First-principles data

zero-bias MIM junction of FE Hf₀.₅Zr₀.₅O₂(001) (Pca2_1) with Mo(110) on both sides, 8 cation planes thick, ordered alloy, bcc Mo strained to the oxide's in-plane lattice, abrupt single-domain model, P relative to fluorite (cubic), top Mo electrode with its interface plane replaced by Pt, P toward the top interface by RPBE on r2SCAN+rVV10 geometries (remark: not checked against measurements; an electrode reconstructed) => shift of the top interface's electron barrier from the unmodified interface's 1.62 eV
wurtzite Al₀.₆₇Sc₀.₃₃N(0001) film sandwiched between two Pt(111) electrodes under short-circuit boundary conditions, 8 cation planes thick, ordered alloy (minority cations in zigzag chains), epitaxially strained fcc Pt, ideally abrupt interfaces, single polar domain, W as the top electrode's first atomic plane, P down, away from the top interface by PBEsol on r2SCAN+rVV10 geometries (remark: not checked against measurements) => shift of the top interface's electron barrier from the unmodified interface's -1.06 eV
TiN/Al₀.₆₇Sc₀.₃₃N/TiN stack in short circuit ((0001)-oriented wurtzite film, Ti-terminated (111) electrodes), 8 cation layers, zigzag-chain ordered alloy, rock-salt TiN lattice-matched to the film, abrupt monodomain, interfacial electrode metal plane at the top interface substituted by Mo, polarization directed away from the top interface by PBEsol on r2SCAN+rVV10 geometries (remark: not checked against measurements; the electrode is strained by up to 5.6%; an electrode reconstructed) => shift of the top interface's electron barrier from the unmodified interface's 0.10 eV